First-principles data

crystal; space group; case; theory; Bader charge of one Si atom 2.2 Å from the defect center [e]; mean Bader charge per atom for 2 O atoms lying 2.5 Å from the defect center [e]; Bader charge of one O atom 2.6 Å from the defect center [e]; Bader charge of one O atom 3.0 Å from the defect center [e]; Bader charge of one O atom 3.1 Å from the defect center [e]; Bader charge of one O atom 3.3 Å from the defect center [e]
alpha-quartz SiO2; P3221; N on O's site next to Sn on Si's site, charge -1; r2SCAN; 3.16; -1.48; -1.47; -1.63; -1.62; -1.63